L12 Au3Li was studied in PBEsol, where its density of states within about 0.2 eV of the Fermi energy equals 0.310 states/eV per atom, its mean magnitude of the group velocity on the Fermi surface equals 7.318 10⁵ m/s, its directionally averaged bare plasma frequency equals 6.120 eV and its product of resistivity and electron mean free path, averaged over directions equals 13.05 10⁻¹⁶ Ω m².